compound	system	theory	remark	bulk energy of the parent phase with respect to monoclinic P21/c bulk [meV per cation]
vacuum-separated Hf₀.₅Zr₀.₅O₂ (112) slab containing 8 cation planes and constructed from the tetragonal structure (space group P42/nmc)	3.6 x 3.6 x 5.2 Å reference cell for hkl, interleaved Hf and Zr planes, top and bottom surfaces each with 1 HCl adsorbed per 37 Å² cell	r²SCAN+rVV10	not checked against measurements	94.9
vacuum-separated HfO₂ (110) slab containing 2 cation planes and constructed from the tetragonal structure (space group P42/nmc)	planes indexed in a 3.6 Å × 3.6 Å × 5.2 Å cell, no surface passivation, after in-plane cell relaxation, using pre-relaxation areas	HSE06 on r²SCAN+rVV10 geometries	not checked against measurements	154.7